Cu6Hg3Sb4S12 (space group R3) was studied in r2SCAN, where its cell volume per atom equals 21.8 Å^3/atom.